Simulation summary

r2SCAN+rVV10 run on a free-standing (010) film of 4 cation layers cut from polar orthorhombic (Pca21) Hf0.5Zr0.5O2, polar axis c, Hf and Zr in alternate planes, with 2 H2O taken up on each face per 27 Å² cell (remark: not checked against measurements) finished: E_rel w.r.t. monoclinic P21/c bulk and H₂O(g) at 0 K = -2.3 meV per cation, total energy of the corresponding bulk phase relative to the bulk m-phase (P21/c) = 38.7 meV per cation